Calculated properties

| formula | space group | method | heat of formation [eV per atom] |
|---|---|---|---|
| LuH2I | R-3m | optB88-vdW | -1.04 |
| orthorhombic BaCa3SbTe2Cl | Immm | HSE06 hybrid DFT | -1.76 |